DFT results

Crystal, Space group, Functional, Density of states within about 0.4 eV of the Fermi energy [states/eV per atom], Spin polarisation of the electronic states near the Fermi level [%], Largest local spin magnetic moment μ_spin [μB]
Ir4Co, "I4/m, tetragonal", PBEsol, 1.130, -1.61, 1.132